InAl2P3 in Imm2, (010) surface, 11.9 Å film / DFT-PBEsol / electron affinity χ: 4.51 eV
lithium iodide in P6₃mc, (10-10)-oriented surface, 15.8 Å film / DFT-HSE06 / electron affinity χ: 1.95 eV; vs measured: LiI (Fm-3m): electron affinity = 1.4 eV
chalcopyrite SnMgAs₂, (110)-oriented surface, 8.6 Å film / DFT-r2SCAN / electron affinity χ: 4.28 eV
zinc-blende boron monophosphide in F-43m, (110)-oriented surface, 16.1 Å film / DFT-PBEsol / electron affinity χ: 5.19 eV
Cd3Hg2SeTe4 in I-4m2, (100) surface, 4.6 Å film / DFT-r2SCAN / electron affinity χ: 3.73 eV
PbSrTe₂ in R-3m, (11-20)-oriented surface, 4.7 Å film / DFT-PBEsol / electron affinity χ: 2.69 eV
TiHfSr₂O₆ in I4/m, (100)-oriented surface, 5.7 Å film / DFT-PBE / electron affinity χ: 1.84 eV
beta-trigermanium tetranitride in P6₃/m, (0001)-oriented surface, 6.2 Å film / PBE0@PBE / electron affinity χ: 4.57 eV
SnSb2Te4 in R-3m, sheet, 2 layers / DFT-HSE06 / electron affinity χ: 4.41 eV
cubic SrF2 in Fm-3m, (111) surface, 13.5 Å film / PBEsol+D3(BJ) / electron affinity χ: 1.39 eV
In₂PAs in R3m, (11-20)-oriented surface, 6.4 Å film / DFT-PBE / electron affinity χ: 4.42 eV
alpha-LiGaO2 in R-3m, (11-20) surface, 8.7 Å film / DFT (LDA) / electron affinity χ: 3.51 eV
strontium dibromide in Pnma, (100)-oriented surface, 11.5 Å film / DFT-PBE / electron affinity χ: 2.35 eV
In2GaSb3 in I-4m2, (100) surface, 6.9 Å film / DFT-PBE / electron affinity χ: 4.35 eV
PtPdTe₂ in R3m, (11-20)-oriented surface, 4.0 Å film / DFT (LDA) / electron affinity χ: 5.17 eV
corundum-type diindium trioxide, (0001)-oriented surface, 7.3 Å film / DFT-PBEsol / electron affinity χ: 5.17 eV; vs measured: In2O3 (Ia-3): electron affinity = 4.45 eV
lutetium(III) fluoride in P-3m1, (10-10)-oriented surface, 6.7 Å film / DFT-PBE / electron affinity χ: 2.02 eV
Ga₃In₂As₅ in R3m, (11-20)-oriented surface, 6.2 Å film / DFT-PBE / electron affinity χ: 4.64 eV
WSSe, chromium-on-tungsten substitution (CrW) in a sheet, 25% Cr / DFT-PBE (remark: doubtful) / electron affinity χ: 3.74 eV
Al₃GaN₄ in Cm, (010)-oriented surface, 4.7 Å film / DFT (LDA) / electron affinity χ: 3.85 eV
CuCoHf₂Ge₂ in R3m, (11-20)-oriented surface, 8.2 Å film / DFT-PBE / electron affinity χ: 4.11 eV
copper silver sulfide in Cmcm, (010)-oriented surface, 3.4 Å film / PBE+D3(BJ) / electron affinity χ: 3.92 eV
SnSi₂Ge₃ in P3m1, (11-20)-oriented surface, 4.1 Å film, hydrogen-capped / DFT-r2SCAN / electron affinity χ: 2.82 eV
Ba₂S₃ in I4₁md, (110)-oriented surface, 8.6 Å film / DFT-PBEsol / electron affinity χ: 2.08 eV
Si2GeSn in R3m, (11-20) surface, 8.2 Å film, hydrogen-capped / DFT-PBEsol / electron affinity χ: 3.43 eV
B₂NP in R3m, (11-20)-oriented surface, 5.8 Å film / DFT-PBEsol / electron affinity χ: 4.28 eV
boron antimonide in Fmm2, atomically thin sheet, 3 layers / DFT-r2SCAN (remark: doubtful: the cells may differ in a second way, such as a distortion that only some of them made, so their differences needn't come from the stated change) / electron affinity χ: 4.79 eV
Al₂NP in R3m, (11-20)-oriented surface, 5.2 Å film / DFT-r2SCAN / electron affinity χ: 4.25 eV
ScInO₃ in P6₃/mmc, (10-10)-oriented surface, 12.0 Å film / DFT (LDA) / electron affinity χ: 4.55 eV
orthorhombic tridymite (SiO2) in C2221, (110) surface, 8.8 Å film / DFT-PBE / electron affinity χ: 4.53 eV; vs measured: SiO2 (amorphous): electron affinity = 0.9 eV (300 K, approximate)
lead monosulfide in P6₃mc, (11-20)-oriented surface, 6.2 Å film / DFT-PBE / electron affinity χ: 3.86 eV; vs measured: PbS (Fm-3m): electron affinity = 4.6 eV (300 K)
2H-carborundum, (11-20)-oriented surface, 4.6 Å film, hydrogen-capped / BLYP+D3 / electron affinity χ: 1.40 eV